1. In-Ga-Zn oxide (amorphous, 3:1:1 metal atomic ratio), In atom (with a share of the trapped electrons; neighbours O at 2.12, 2.16 and 2.25 Å; nearest metal Zn at 2.80 Å; 1.58 Å from the defect) at an O vacancy with one H 2.2 Å away (charge -1; as H on metal; the missing O was bonded to 2 In and 1 Zn; the metals nearest to the vacant site are In at 1.6 Å, Zn at 1.7 Å, In at 2.4 Å, Ga at 3.3 Å and In at 3.5 Å): DFT (r2SCAN) (remark: such values missed their lab check, which had only other elements; a learned potential made the glass; it may ionize in a larger cell; metals trap two of the electrons, and in HSE06 such forms are almost never as stable as charge +1) ¹¹⁵In quadrupolar coupling constant C_Q -343 MHz, η_Q 0.73
2. non-crystalline In-Zn oxide of metal composition In:Zn = 5:1, In atom (bonded to 6 O; 3.85 Å from the defect) at an O vacancy holding two H (charge 0; as two H on metals; the missing O was bonded to 3 In; nearest metals In at 2.0 Å, In at 2.3 Å, In at 2.5 Å, Zn at 2.9 Å and In at 3.4 Å): LAK on r2SCAN geometries (remark: such values missed their lab check, which had only other elements; a learned potential made the glass; the sign means little, as η is near 1) ¹¹⁵In quadrupolar coupling constant C_Q 185 MHz
3. In-Ga-Zn oxide (amorphous, 2:1:1 metal atomic ratio), In atom (bonded to 6 O; 3.78 Å from the defect) at an O vacancy with one H 2.9 Å away (charge -1; as H on metal; the missing O was bonded to 2 In, 1 Ga and 1 Zn; the metals nearest to the vacant site are Ga at 1.6 Å, In at 1.9 Å, Zn at 2.3 Å, In at 2.3 Å and Zn at 3.0 Å): DFT (r2SCAN) (remark: such values missed their lab check, which had only other elements; a learned potential made the glass; it may ionize in a larger cell; metals trap two of the electrons, and in HSE06 such forms are almost never as stable as charge +1) ¹¹⁵In quadrupolar coupling constant C_Q -221 MHz, η_Q 0.16
4. non-crystalline In-Zn oxide of metal composition In:Zn = 2:1, In atom (bonded to 5 O; 2.67 Å from the defect) at interstitial H (charge +1; as a hydroxyl; nearest metals Zn at 2.4 Å, In at 2.6 Å, In at 2.7 Å, In at 2.7 Å and Zn at 3.0 Å): HSE06 on r2SCAN geometries (remark: such values missed their lab check, which had only other elements; a learned potential made the glass; includes a lasting rearrangement of the glass; the sign means little, as η is near 1) ¹¹⁵In quadrupolar coupling constant C_Q -275 MHz
5. In-Ga-Zn oxide (amorphous, 5:1:3 metal atomic ratio), In atom (bonded to 6 O; 3.69 Å from the defect) at an O vacancy (charge +2; the missing O was bonded to 3 In and 1 Zn; nearest metals Zn at 2.2 Å, In at 2.4 Å, In at 2.5 Å, In at 2.6 Å and In at 3.0 Å): HSE06 on r2SCAN geometries (remark: such values missed their lab check, which had only other elements; a learned potential made the glass) ¹¹⁵In quadrupolar coupling constant C_Q -142 MHz
6. non-crystalline In-Ga oxide of metal composition In:Ga = 1:5, In atom (bonded to 6 O at 2.10 to 2.62 Å), defect-free, melt-quenched sample 5: HSE06 on r2SCAN geometries (remark: such values missed their lab check, which had only other elements; a learned potential made the glass) ¹¹⁵In quadrupolar coupling constant C_Q 235 MHz
7. amorphous In-Ga-Zn oxide (In:Ga:Zn = 3:2:1), In atom (bonded to 6 O; 2.58 Å from the defect) at interstitial H (charge +1; as a hydroxyl; nearest metals In at 2.6 Å, In at 2.6 Å, Ga at 2.6 Å, Ga at 2.7 Å and In at 3.0 Å): LAK on r2SCAN geometries (remark: such values missed their lab check, which had only other elements; a learned potential made the glass) ¹¹⁵In quadrupolar coupling constant C_Q -207 MHz
8. non-crystalline In-Zn oxide of metal composition In:Zn = 1:3, In atom (bonded to 6 O at 2.13 to 2.44 Å), defect-free, melt-quenched sample 6: DFT (r2SCAN) (remark: such values missed their lab check, which had only other elements; a learned potential made the glass) ¹¹⁵In quadrupolar coupling constant C_Q 274 MHz, η_Q 0.15
9. non-crystalline In-Zn oxide of metal composition In:Zn = 1:5, In atom (bonded to 4 O; to 5 O without the defect; 2.63 Å from the defect) at interstitial H (charge -1; as H on metal; nearest metals Zn at 1.7 Å, Zn at 1.7 Å, Zn at 2.6 Å, In at 2.6 Å and In at 3.3 Å): LAK on r2SCAN geometries (remark: such values missed their lab check, which had only other elements; a learned potential made the glass; usually not the lowest form at this charge; the sign means little, as η is near 1) ¹¹⁵In quadrupolar coupling constant C_Q 147 MHz
10. non-crystalline In-Ga oxide of metal composition In:Ga = 2:1, In atom (bonded to 5 O; to 6 O without the defect; 3.92 Å from the defect) at interstitial H (charge -1; as H on metal; nearest metals Ga at 1.6 Å, In at 2.1 Å, In at 2.6 Å, In at 3.2 Å and In at 3.5 Å): HSE06 on r2SCAN geometries (remark: such values missed their lab check, which had only other elements; a learned potential made the glass; usually not the lowest form at this charge) ¹¹⁵In quadrupolar coupling constant C_Q 315 MHz
11. non-crystalline In-Zn oxide of metal composition In:Zn = 1:2, In atom (bonded to 6 O at 2.06 to 2.61 Å), defect-free, melt-quenched sample 6: HSE06 on r2SCAN geometries (remark: such values missed their lab check, which had only other elements; a learned potential made the glass) ¹¹⁵In quadrupolar coupling constant C_Q -237 MHz
12. In-Ga-Zn oxide (amorphous, 3:1:2 metal atomic ratio), In atom (bonded to 5 O; to 6 O without the defect; 3.72 Å from the defect) at an O vacancy with one H 2.0 Å away (charge -1; as H on metal; the missing O was bonded to 3 In; the metals nearest to the vacant site are In at 1.7 Å, In at 1.7 Å, In at 2.2 Å, Ga at 3.6 Å and Ga at 3.6 Å): DFT (r2SCAN) (remark: such values missed their lab check, which had only other elements; a learned potential made the glass; metals trap two of the electrons, and in HSE06 such forms are almost never as stable as charge +1) ¹¹⁵In quadrupolar coupling constant C_Q -333 MHz, η_Q 0.56